Calculated properties

| compound | case | functional | remark | result |
|---|---|---|---|---|
| h-boron nitride | C replacing B (CB), at the measured lattice, charge +1, atom: C with 3 N at 1.37 Å, part of the defect | r²SCAN | - | QTAIM atomic charge of C in the ground state 1.65 e |
| hydroxylated monoclinic ZrO2(-111), with 4.5 bridging OH per nm² | C atom (in C5H9O2; bonded to 3 H and C; one of 3 alike) of reacted tBuCOOH (split into C5H9O2 (on Zr) and H (on O)), coverage 0.75 per nm² | r²SCAN on r²SCAN+rVV10 geometries | other products may be lower | Q_Bader of C (ground state) -0.03 e; Bader charge of C with the core hole (hole charge included) -1.10 e; adsorbate Bader electron gain in the core-hole state (overstates charge transfer) 0.09; range of initial-state C 1s core-level shifts among like atoms (max − min) 0.17 eV |
| Si0.5Ge0.5(100)-(2×1):H with one H per dimer atom | C atom (in CF2; bonded to 2 F, and to Si and Ge of the surface) of reacted CF2 (inserted into a surface Ge-Si bond), θ = 0.82 nm⁻² | r²SCAN on r²SCAN+rVV10 geometries | one random arrangement of the alloy; other products may be lower | Q_Bader of C (ground state) 0.26 e; Bader charge of C with the core hole (hole charge included) -0.11 e; adsorbate Bader electron gain in the core-hole state (overstates charge transfer) 0.65 |
| an extra C atom in amorphous TaN | in one cell, at the most stable site, with nearby atoms Ta 2.07, Ta 2.08, Ta 2.10, Ta 2.16, Ta 2.22 Å away | r²SCAN | a learned potential made the glass | AIM charge of C -1.69 e; approximate V̄_C per atom 5.6 Å3; max. displacement u_max of the host atoms (reached by N) 0.25 Å |